Calculated properties

a-HfO2-coated a-SiO2 (model structure 2), Hf atom (bonded to 6 O at 1.92 to 2.39 Å; 0.7 Å into the amorphous HfO2 from the interface) in a stack by PBEsol ΔSCF on HSE06 geometries (remark: atoms' shifts narrowly missed their lab check; one small model of the interface; the frozen core made Hf's shifts 21% too large in test molecules) => Hf 4f core-electron binding energy shift (ΔCEBE), with the a-HfO2 interior average set to zero 0.07 eV, initial-state ΔBE(Hf 4f) vs. mean line in the a-HfO2 interior -0.19 eV, Hf 4f final-state shift vs. the mean BE inside the a-HfO2 layer 0.26 eV
monoclinic hafnium oxide, Pb_Hf center, charge 0, atom: Hf with 7 O at 2.04 to 2.25 Å, 3.5 Å from the defect by HSE06 ΔSCF on r2SCAN geometries (remark: such values missed their lab check, which had only other elements; the frozen core may make Hf's shifts 10 to 20% too large) => Hf 4f core-electron binding energy shift (ΔCEBE) relative to the pristine lattice -0.08 eV